## cubic CaS(100)/cubic ScF3(100)
r2SCAN+rVV10 results
work of separation: 0.868 J/m²
shortest distance across: 2.22 Å
interface dipole: -2.08 eV